HSE run on Sr2ZnO3 (Cmc21) finished: calculated direct band gap = 3.73 eV, calculated band gap including spin-orbit coupling = 3.73 eV, mass density = 4.65 g/cm³, decomposition energy (negative if stable) = 73 meV/atom
HSE run on Ba6HORb2Sb5 (I4/mcm) finished: calculated direct band gap = 1.60 eV
HSE run on Ba5OS4 (I4) finished: calculated direct band gap = 3.32 eV, calculated band gap including spin-orbit coupling = 3.18 eV
HSE run on Ag2O6TeZr (R-3) finished: calculated direct band gap = 3.65 eV, calculated band gap including spin-orbit coupling = 3.49 eV, mass density = 7.18 g/cm³, decomposition energy (negative if stable) = 10 meV/atom
HSE run on O6PbTi2 (C2/m) finished: calculated direct band gap = 2.70 eV, calculated band gap including spin-orbit coupling = 2.38 eV, mass density = 6.18 g/cm³, decomposition energy (negative if stable) = 33 meV/atom
HSE run on K2Li2SnTe4 (Ibam) finished: calculated direct band gap = 1.77 eV, calculated band gap including spin-orbit coupling = 1.56 eV
HSE run on CFGdN2 (Cmcm) finished: calculated direct band gap = 4.03 eV, calculated band gap including spin-orbit coupling = 3.98 eV
HSE run on ZnInGaO4 (P21/m) finished: calculated direct band gap = 3.21 eV, calculated band gap including spin-orbit coupling = 2.86 eV, mass density = 6.34 g/cm³, decomposition energy (negative if stable) = 16 meV/atom [expt.: ZnInGaO4 (R-3m): band gap = 3.5 eV (single crystal); ZnInGaO4 (amorphous): density = 5.9 g/cm³ (film, X-ray reflectivity)]
HSE run on dolomite-type B2O6SnSr finished: calculated direct band gap = 6.29 eV, calculated band gap including spin-orbit coupling = 5.76 eV
HSE run on SrZnOTe (P63mc) finished: calculated direct band gap = 2.96 eV, calculated band gap including spin-orbit coupling = 2.67 eV
HSE run on Dy6O12W (R-3) (remark: 4f levels left out) finished: calculated direct band gap = 4.53 eV
r2SCAN+rVV10 run on ordered Cs0.5Na2.5Bi (Immm) finished: calculated direct band gap = 0.12 eV, calculated band gap including spin-orbit coupling = 0.00 eV
HSE run on ordered Sn0.8Ge0.2Te0.8Se0.2 (R3m) finished: calculated direct band gap = 0.58 eV, calculated band gap including spin-orbit coupling = 0.25 eV
HSE run on F7Na3Sn (Cm) finished: calculated direct band gap = 6.95 eV
HSE run on BaP2Sn2 (R-3m) finished: calculated direct band gap = 0.22 eV, calculated band gap including spin-orbit coupling = 0.18 eV
HSE run on Ac2I2Sn (R-3m) finished: calculated direct band gap = 0.84 eV